low-density non-crystalline InGaZnO4 (mass density 5.24 g/cm³), Ga atom (bonded to 4 O; 3.92 Å from the defect) at an O vacancy (charge 0; the missing O was bonded to 1 In, 1 Ga and 1 Zn; nearest metals Zn at 1.6 Å, Ga at 1.8 Å, In at 2.5 Å, Zn at 2.6 Å and In at 3.1 Å) by LAK on r2SCAN geometries (remark: such values missed their lab check; a learned potential made the glass) => ⁷¹Ga quadrupole coupling C_Q (eQV_zz/h) -11.2 MHz